crystal & case & functional & remark & (+2/0) charge transition level above the VBM of amorphous InGaZnO4 [eV] \\
\hline
near-interfacial V_O defect with one N atom added, a-SiO2 on a-InGaZnO4, model #2 & a-SiO2 side of interface 2, d = 0.5 Å & TASK & one site in one model; the same calculation in HSE06 missed its lab check & 0.68 \\
oxygen interstitial near the heterointerface of an amorphous Al2O3 film on amorphous InGaZnO4 & depth of 2.3 Å in amorphous InGaZnO4 from interface 1, 2 O neighbor(s) in charge state +2, 2 Ga and 1 Zn neighbor(s) in charge state -2 & HISS & one site in one model; includes a wider rearrangement of the stack; the defect moves or rebonds away from this site; the same calculation in HSE06 missed its lab check & 1.35 \\